DFT results

NbSiP (P4/nmm, No. 129) (in the NbSiAs lattice) was studied in PET-OMat-S (machine-learned potential), where its bulk elastic modulus equals 126 GPa.
SnZnO2 (P4mm) (at 1.5 GPa) was studied in optB88-vdW+U (remark: doubtful), where its orientationally averaged effective hole mass (harmonic average) equals 1.060 mₑ.